[r2SCAN+rVV10] initially bare bixbyite In2O3(111), after replacing 6.8 O per nm² by 2 Cl each, 1.78 nm² cell (remark: a rebuilt layer, which a real surface needn't reach): initial mean Bader charge on lifted surface In with 5 bonds to added Cl = 1.91 e, mean Bader charge on the modified surface, lifted In bonded to 5 added Cl = 1.70 e
[r2SCAN-D4//PBE0-D3(BJ)] the gas-phase reaction Zr(nBu)Cl3 → ZrHCl3 + C4H8, C4H8: 1-butene (remark: not checked against measurements): reaction enthalpy change, ΔH_rxn (298 K) = 142.5 kJ mol⁻¹
[CCSD(T)//PBE0-D3(BJ)] gas-phase reaction TaCl5 + HF → TaFCl4 + HCl: reaction enthalpy change, ΔH_rxn (298 K) = -32.4 kJ mol⁻¹
[DD-PBE0 on HSE06 geometries] elemental silicon (Si), monovacancy adjacent to a monovacancy, charge -1, spin 1/2, about Cs symmetry, nucleus: Si with 3 Si at 2.34 to 2.35 Å, with the most spin (remark: the ground state is unsure; may not be the lowest state of this charge; may be spin-contaminated; not the lowest state that a search found; the isotropic part lacks core polarization): isotropic part of the ²⁹Si hyperfine tensor = -250 MHz, b(²⁹Si) (A∥ = a + 2b) = -32.5 MHz
[HISS] vacant O site with NH introduced, located close to where amorphous SiO2 meets amorphous InGaZnO4 in model 2, 2.3 Å into the amorphous InGaZnO4 from interface 1 (remark: one site in one model; shallow levels aren't counted; the passivant doesn't stay bonded at the defect; includes a wider rearrangement of the stack): stable defect charge at EF − EV = 0, with EV that of a-InGaZnO4 = 4 e, stable charge state with the Fermi level at the conduction band minimum of a-InGaZnO4 = 0.00 e
[ωB97M-V//ωB97X-D3(BJ)] the gas-phase dissociative electron attachment e⁻ + AlH2(iBu) → AlH(iBu) + H⁻ (remark: not checked against measurements): 0 K thermochemical limit for the reaction = 2.89 eV
[r2SCAN on r2SCAN+rVV10 geometries] clean C54-TiSi2(001), surface Ti atom (bonded to 7 Si, and to Cl of the adsorbate; 0.1 Å above the adsorbate-free surface's top heavy atom) beside reacted AlMe2Cl (inserted into a surface bond), coverage 0.64 per nm² (remark: the thin slab distorts; the surface is metastable, as it has a lower form; other products may be lower): ground-state QTAIM charge of Ti = 1.31 e, q_Bader(Ti) with the core hole (hole charge included) = 0.92 e
[r2SCAN+rVV10] C2H4 adsorbed on the clean RuAl(110) surface, coverage 1.00 per nm², intact: E_def,surf = 0.14 eV, E_def(adsorbate) = 1.22 eV, E_int between the deformed adsorbate and surface = -2.92 eV, dispersion component of the adsorption energy from the nonlocal correlation functional = -0.26 eV, ZPE change on adsorption = 0.02 eV, highest normal-mode wavenumber of the adsorbate in the harmonic approximation = 3178 cm⁻¹
[rev-vdW-DF2//r2SCAN+rVV10] amorphous SiO2 surface with an OH density of 4.1 nm⁻², reaction O-H* + Hf(NMe2)4 → O-Hf(NMe2)3* + HNMe2 (Hf(NMe2)4 = tetrakis(dimethylamido)hafnium) at a full inhibitor layer of 1,2,4-triazole (bound by triazole + OH* → C2H2N3* + H2O; 3.4 per nm²), less one molecule per cell,, 1.45 nm² cell (remark: not checked against measurements; from a constrained structure, not a true saddle; one patch of a glass that a learned potential made; the slab has a lower form): ETS relative to the separated reactants = -1.25 eV
[harmonic transition-state theory on r2SCAN+rVV10//rev-vdW-DF2] reaction Ru(cyclo[C(C(CH3)2)CHCHC(CH3)CHCH])(chd)* → Ru(chd)* + cyclo[C(C(CH3)2)CHCHC(CH3)CHCH]* on Ru(0001), chd: 1,3-cyclohexadiene (remark: the same calculation in rev-vdW-DF2 missed its lab check on barriers; a bond is so stretched that an adsorbate may be little more than its pieces; the path may not begin at the reactant's pose; no saddle was found on the path): log10 of the forward rate coefficient in s⁻¹ at 200 °C = 13.0, log10 of the forward rate coefficient in s⁻¹ at 300 °C = 13.1, log10 of the forward rate coefficient in s⁻¹ at 400 °C = 13.1
[DD-r2SCAN] cubic diamond (carbon), monovacancy, net spin 1 μB at charge +1 and 0 μB at charge 0 (remark: the spin is unsure; may be a broken-symmetry spin state): trap level Et − Ev (+/0) = 0.68 eV, trap depth Ec − Et (+/0) = 4.91 eV
[ωB97M-V//ωB97X-D3(BJ)] WCl6 + CH3OH → W(CH3O)Cl5 + HCl (gas-phase protonolysis) (remark: this method missed its lab check on transition metals' reaction enthalpies): enthalpy change from reactants to products at 298 K = -68.1 kJ mol⁻¹, reaction free energy ΔG at 100 °C and 1 bar = -68.4 kJ mol⁻¹, reaction free energy ΔG at 200 °C and 1 bar = -68.5 kJ mol⁻¹, reaction free energy ΔG at 300 °C and 1 bar = -68.7 kJ mol⁻¹, reaction free energy ΔG at 400 °C and 1 bar = -69.1 kJ mol⁻¹
[r2SCAN+rVV10] clean AlN(10-10), gain peak (mostly the free N-H stretch of weakly hydrogen-bonded NH2 bonded to Al and N) in the infrared difference spectrum (after less before, reacting groups only, field normal to the surface, 20 cm-1 line width) of the step N2H4(g) → N2H3* + H* (at two bonded surface atoms (bare Al and bare N)), 1.2 nm² cell (remark: not checked against measurements; the product may have lower forms): IR intensity gain per cell, expressed as a single line of equal peak height = 6.1 km/mol
[HSE06 hybrid DFT] Y/Ta co-doped tetragonal HfO2 (P42/nmc) with 6.25% Y and 6.25% Ta on the cation sites, stress-free, one quasi-random Hf28Y2Ta2O64 cell (remark: not checked against measurements; the tetragonal cell is distorted, and is tetragonal only on average): average high-frequency dielectric constant ε∞ = 4.44
[r2SCAN meta-GGA] amorphous phase of In-Ga-Zn-O with 1:2:1 cation stoichiometry, O atom (bonded to 1 In and 2 Ga; 2.97 Å from the defect) at an O vacancy holding two H (charge +2; as one H on metal and a hydroxyl; the missing O was bonded to 1 In, 2 Ga and 1 Zn; nearest metals Ga at 1.7 Å, Ga at 2.2 Å, In at 2.4 Å, Zn at 2.5 Å and Zn at 3.6 Å) (remark: such values missed their lab check; a learned potential made the glass): ¹⁷O quadrupolar coupling constant C_Q = 6.11 MHz, asymmetry ηQ of the quadrupole coupling tensor = 0.10
[r2SCAN+rVV10] atomic Cl adsorbed on InP(100)-(2×2), ending in P dimers with one H each, coverage 0.72 per nm² (remark: not checked against measurements; a self-trapped state could be lower; the gap nearly closes, so it's sensitive to the cell and method): adsorption energy, defined as E(adsorbate/surface) − E(surface) − E(free adsorbate) = -2.41 eV, adsorption energy referenced to half a gas-phase Cl2 molecule = -1.10 eV
[r2SCAN+rVV10] polar o-phase (Pca21) HfO2 (111) film with 2 layers of metal ions and vacuum on both sides, polar axis c, 1×2 cell, with 1 × (O²⁻ added on the positive face and O²⁻ taken off on the negative face) per 90 Å² cell, faces named by its polarization as cut (remark: not checked against measurements; the film left that phase as it relaxed, and what it became depends on the search): mean nearest-neighbor cation–anion distance in cation layer 1 from the polarization's positive face = 2.071 Å, mean nearest-neighbor cation–anion distance in cation layer 2 from the polarization's positive face = 2.078 Å
[r2SCAN on HSE06 geometries] 4H-carborundum, C vacancy, 4H polytype, charge -1, spin 1/2, on the quasi-cubic site of C, about Cs symmetry, nucleus: C with 4 Si at 1.87 to 1.93 Å, 1.93 Å from the atom with the most spin, mean of 2 alike (remark: in a test radical the isotropic part was over 25% off the all-electron value): A_iso(¹³C) = 46.0 MHz, dipolar part of the ¹³C hyperfine interaction, (A∥ − A_iso)/2 = 5.12 MHz
[r2SCAN-D4//PBE0-D3(BJ)] gas-phase reaction RuCpCl(CO)2 → RuCl(CO)2 + Cp (remark: not checked against measurements): BDE at 298 K = 317.8 kJ mol⁻¹
[HSE06 ΔSCF] SiO2 on a 4H-SiC(11-20) substrate, Si atom (bonded to 2 O at 1.61 to 1.63 Å and 2 C at 1.89 to 1.92 Å; bonded to the added C; 0.8 Å into the amorphous SiO2 from the interface) at interstitial C (charge 0; 0.8 Å into the amorphous SiO2 from the interface) in a stack (remark: atoms' shifts narrowly missed their lab check; one small model of the interface; atoms move off their sites; the frozen core made Si's shifts 12% too large in test molecules): XPS binding-energy shift of Si 2p from the same atom's defect-free value = -0.48 eV
[r2SCAN ΔSCF on r2SCAN+rVV10 geometries] CoSi2(111) (bare, Si-Co-Si termination), C atom (bonded to H and 2 O) of intact adsorbed HCOOH, coverage 0.91 per nm² (remark: not checked against measurements; at best metastable, as a reacted form is lower): vacuum-referenced C 1s BE shift (WF of the adsorbate-free surface added) from C coordinated to H and 2 O in HCOOH vapor = -2.97 eV, initial-state part of the C 1s shift (relative to C bonded to H and 2 O in gaseous HCOOH, after adding the adsorbate-free surface's work function) = 2.40 eV, final-state (screening) part of the C 1s shift (relative to C bonded to H and 2 O in gaseous HCOOH, after adding the adsorbate-free surface's work function) = -5.37 eV
[RPBE on rescaled r2SCAN geometries] dipalladium silicide (Pd2Si) in P-62m, no. 189, free-standing (10-10) slab, 1.12 nm thick,, 14 atomic layers, both faces Pd-terminated and cut 0.34 Å above the next Si layer, 300 K, current along [1-210] (remark: not checked against measurements): ballistic conductance per unit width = 4.80 G₀/nm, specific ballistic conductance Gb/A = 0.327 ×10¹⁵ S/m², ratio of ballistic conductance per cross-sectional area to that of the bulk = 0.911, σ/σ_bulk (same constant τ) = 0.616
[RPBE//r2SCAN+rVV10] 2×1-reconstructed clean Si(001), reaction Sn (adatom) + Si (top layer) → Sn (top layer) + Si (adatom) (incorporation of an adatom), 2.36 nm² cell (remark: not checked against measurements): energy change on incorporation (negative if favorable) = 0.24 eV
[RPBE//rev-vdW-DF2] reaction 1/3 Ru(s) + RuH2(PF3)4(g) → 2/3 Ru2P(s) + 10/3 PF3(g) + 2 HF(g) (remark: this method missed its lab check, putting depositions too far uphill): reaction energy without zero-point or thermal corrections = 1.67 eV, ΔrG at 200 °C, pi = 1 bar for every gas = -1.62 eV, ΔrG at 300 °C, pi = 1 bar for every gas = -2.27 eV, ΔrG at 400 °C, pi = 1 bar for every gas = -2.91 eV
[transition-state theory on ωB97M-V//r2SCAN+rVV10] amorphous Si3N4 with 4.3 NH2 and 4.3 NH per nm², reaction Hhfac → C5HO2F6* + H* (Hhfac = hexafluoroacetylacetone (enol)), 1.16 nm² cell, gas at 10 Pa (remark: r2SCAN+rVV10 missed its lab check on sticking probabilities; its edge-sharing tetrahedra may be unusually reactive; no saddle was found; one patch of a glass that a learned potential made; the slab has a lower form): log10 of the forward rate per site in s⁻¹ at 250 °C, ignoring the reverse reaction = 4.2
[LAK ΔSCF on r2SCAN geometries] amorphous ternary oxide containing indium and zinc in a mole ratio of 1 to 5, In atom (with a share of the trapped electrons; neighbours O at 2.09, 2.22, 2.23 and 2.31 Å; nearest metal In at 2.80 Å; 2.11 Å from the defect) at an O vacancy holding one H (charge -1; as H on metal; the missing O was bonded to 3 In; nearest metals In at 2.1 Å, In at 2.1 Å, In at 2.3 Å, In at 3.5 Å and Zn at 3.5 Å) (remark: not checked against measurements; a learned potential made the glass; it may ionize in a larger cell; metals trap two of the electrons, and in HSE06 such forms are almost never as stable as charge +1; without the cell's charged background, about 0.2 eV higher per unit of positive charge): In 3d core-level binding energy shift relative to the In average in the defect-free film = -0.58 eV
[HISS] interstitial H near the interface of SiO2 on Si(001) under 1.5% biaxial tension, 8.2 Å into the Si from interface 1, bonded to 2 Si at charge +1, bonded to 1 Si at charge -1 (remark: one site in one model; the same calculation in HSE06 missed its lab check): trap energy ET − EV for the +1/-1 transition, referenced to the Si valence band = 0.96 eV
[optB88-vdW//rev-vdW-DF2] Co(CO) adsorbed on Co(0001) (remark: the same calculation in rev-vdW-DF2 missed its lab check): formation energy (reference phases: Co(s), CH4(g), H2O(g), H2(g)) = 1.99 eV
[transition-state theory on HSE06-D3(BJ)//r2SCAN+rVV10] Cu2O(100) with 5.6 bridging OH per nm² (a model of copper's native oxide), reaction RuCp2 → Ru(C5H5)* + C5H5* (RuCp2 = bis(cyclopentadienyl)ruthenium), 1.43 nm² cell, gas at 10 Pa (remark: r2SCAN+rVV10 missed its lab check on sticking probabilities; its electronic state is in doubt; the product can fall back, so it assumes a further step that takes 1 s; with estimated vibrations): log10 of the site-normalised net rate (s⁻¹) at 150 °C, parallel reactions not considered = -35.5, log10 of the site-normalised net rate (s⁻¹) at 250 °C, parallel reactions not considered = -31.2, log10 of the site-normalised net rate (s⁻¹) at 350 °C, parallel reactions not considered = -28.3, log10 of the site-normalised net rate (s⁻¹) at 450 °C, parallel reactions not considered = -26.1
[rev-vdW-DF2] IrAl in Pm-3m, no. 221, (110) slab (remark: not checked against measurements): vacuum work function = 5.17 eV
[r2SCAN+rVV10] a 4-atom Cu cluster on bare TaC(100), unreacted with the surface (remark: this method missed its lab check): energy of the heaped or upright form less the flat-lying form = 0.68 eV
[transition-state theory on r2SCAN+rVV10] bare copper(111), MoCl5 adsorbed on a full inhibitor layer of butylphosphonic acid (bound by BuPO3H2 → PC4H10O3* + ½ H2; 5.4 per nm²), less one molecule per cell,, 1.48 nm² cell, gas at 10 Pa (remark: not checked against measurements; each molecule is taken to wait as the bound ion; the adsorbed precursor is ionized, so this holds only at about one per cell; the reference layer relaxed to a lower form; with estimated vibrations): common logarithm of the fraction of sites occupied by the intact molecule at equilibrium at 400 °C, disregarding reactions = -3.2